Computed values

## TaCuS3 in Cm, nonmagnetic calculation
DFT (r2SCAN) results
G-modulus: 23 GPa
Young's modulus (Y): 57 GPa

## ZrCu3AgTe4 in P-43m
DFT (r2SCAN) results
mean atomic volume: 27 Å^3/atom